Calculated properties

DFT-r2SCAN gives rhodium-site cobalt (Co_{Rh}) in IrPtRhY3Zn3 (space group P3, #143) (1 out of 6) a D(E) averaged from about 0.4 eV below to about 0.4 eV above E_F of 0.530 states/eV per atom.
DFT (LDA) predicts that Hf2V3Pt (space group R-3m) has a D(E) averaged from about 0.4 eV below to about 0.4 eV above E_F of 0.915 states/eV per atom.
DFT-PBEsol predicts that a substitutional lithium impurity (Li_{Fe}) in bcc Fe (space group Im-3m, #229) (1 out of 32) has a D(E) averaged from about 0.4 eV below to about 0.4 eV above E_F of 0.965 states/eV per atom, a spin polarization around the Fermi energy of 31.23 %, a net magnetic moment of the simulation cell (spin only) of 63.61 Bohr magnetons and a highest spin magnetic moment among all atomic sites of 2.155 Bohr magnetons.
DFT-HSE06 gives Sn substituting for Al (site 4 of 4) in MnAl5 (space group P21/m) (1 in 30) a D(E) averaged from about 0.4 eV below to about 0.4 eV above E_F of 0.324 states/eV per atom.